Calculated properties

An O atom (bonded to 2 In, 1 Ga and 1 Zn at 1.87 to 2.24 Å) in non-crystalline InGaZnO4 (defect-free, quenched sample 2) was studied in LAK on r²SCAN geometries (remark: such values missed their lab check; a learned potential made the glass), where its quadrupole coupling C_Q of ¹⁷O equals 2.11 MHz.